DFT results

## AlN, B_Al–Si_Al pair, charge 0, spin 1/2, about C1 symmetry, nucleus: Si with 4 N at 1.69 to 1.80 Å, part of the defect, 3.78 Å from the atom with the most spin
PBEsol on HSE06 geometries results
remark: the isotropic part lacks core polarization
isotropic ²⁹Si hyperfine coupling a: 0.34 MHz
axial ²⁹Si hyperfine coupling b (A∥ = a + 2b): -0.15 MHz

## SiH3N(CH3)2(ads) → N(CH3)2(ads) + SiH3(ads) on Si-terminated MoSi2(112) (tetragonal phase) precovered with 19.4×10¹⁴ Mo atoms/cm², surface cell area 1.24 nm²
RPBE//rev-vdW-DF2 results
remark: the barrier may be too high, as the path starts above the reactants' lowest state; the surface itself rearranges; the layer rearranges into a higher form than its reference, and a lower one may exist; it binds differently on the clean surface
energy of the transition state less that on the clean surface, both relative to the gas: -1.32 eV

## Si(100)-(2×1):H,OH with one of each on every dimer and all OH along the same edge of the row, O atom (in O2S; bonded to S, and to Si of the surface; one of 2 alike) of reacted SO2 (inserted into a surface Si-Si bond), adsorbate coverage of 0.85 per nm²
r2SCAN+rVV10 results
remark: the surface is metastable, as it has a lower form; other products may be lower
bond length O-S: 1.62 Å
bond length O-Si (to the surface): 1.69 Å
height above the adsorbate-free surface's top heavy atom: 0.0 Å

## bare, unpassivated (001) surface of the monoclinic polymorph of HfO2, surface O atom (bonded to 2 Hf, and to B of the adsorbate; 0.2 Å above the adsorbate-free surface's top heavy atom) beside reacted B2H6 (split into BH2 (on Hf and O) and BH4 (on Hf)), adsorbate coverage of 0.95 per nm²
r2SCAN on r2SCAN+rVV10 geometries results
remark: the surface is metastable, as it has a lower form; other products may be lower
Bader charge of O (ground state): -1.48 e
Bader charge of O (with the core hole, counting its charge): -0.87 e

## amorphous In-Ga oxide (In:Ga = 3:1), O atom (of a hydroxyl; neighbours In at 2.13 Å (which has 6 O), Ga at 2.20 Å (5 O), In at 2.25 Å (6 O); H at 0.974 Å; 0.97 Å from the defect) at interstitial H (charge +1; as a hydroxyl; nearest metals Ga at 2.2 Å, In at 2.6 Å, In at 2.6 Å, In at 2.7 Å and In at 2.7 Å)
LAK with a full core hole on r2SCAN geometries results
remark: such values missed their lab check; a learned potential made the glass
shift of the onset of the O K-edge absorption (relative to the same atom without the defect): 2.07 eV
shift of the centroid of the O K-edge absorption (relative to the same atom without the defect): 1.19 eV

## sapphire (Al2O3), Y_Al–Zn_Al pair, charge 0, spin 1/2, about C1 symmetry, nucleus: O with 4 Al at 1.86 to 2.00 Å, 2.48 Å from the atom with the most spin
r2SCAN on HSE06 geometries results
remark: the sign means little, as η is near 1
quadrupole coupling eQVzz/h of ¹⁷O: 1.07 MHz

## N on Si's site with added H near the interface of SiO2 on Si0.75Ge0.25(001) strained to Si, d_int = 3.8 Å (in Si0.75Ge0.25, from interface #1)
HSE06 hybrid DFT results
remark: one site in one model; shallow levels aren't counted; the passivant doesn't stay bonded at the defect
stable charge across the gap of Si0.75Ge0.25: 0.00 e

## additional yttrium atom in the amorphous W36Si14N50 matrix, inserted into the largest voids, then relaxed, average over sites
r2SCAN meta-GGA results
remark: this method missed its lab check; a learned potential made the glass; some hops don't start from their lowest state; an estimate, as the glass settled further at some sites; single hops understate the barrier to diffusion
solution energy at the easiest hop's saddle (against bulk Y): -1.16 eV

## InGaZnO4 (amorphous, quench rate = 3 K/ps), O atom (bonded to 2 In, 1 Ga and 1 Zn at 1.92 to 2.18 Å), non-defective cell, melt-quench realization 6
LAK on r2SCAN geometries results
remark: such values missed their lab check; a learned potential made the glass
quadrupole coupling C_Q of ¹⁷O: 1.63 MHz

## NH-terminated TiN(111) (1 ML of NH on the sites of the next N layer), Cl atom (bonded to Al; accepting 2 H bonds from N; one of 3 alike) of intact adsorbed AlCl3, adsorbate coverage of 1.08 per nm²
PBEsol ΔSCF on r2SCAN+rVV10 geometries results
remark: its lab check passed, but had no case like this; an idealized termination; a bond of the surface opens
core-level Cl 2p3/2 binding energy (from the Fermi level, calibrated to one measured line): 199.16 eV

## 5-atom Zn cluster on the unpassivated (001) surface of β-Mo2N-type tetragonal W2N, most favorable stacked or standing-up configuration
DFT (PBEsol) results
remark: the surface is metastable, as it has a lower form
shortest Zn-Zn distance within the cluster: 2.50 Å
shortest distance to a surface N atom: 2.15 Å
net Bader charge on the cluster: -0.23 e
net Hirshfeld spin moment on the cluster: 0.0 μB
adhesion energy against the free cluster frozen in this shape (positive if bound): 7.71 eV

## H adatom on Ni-terminated δ-Ni2Si(100) (b < a < c setting) with 2.9 CH2CHCH2 nm⁻² preadsorbed, surface cell area 1.05 nm²
rev-vdW-DF2 results
shortest bond from adsorbate H to surface Ni: 1.63 Å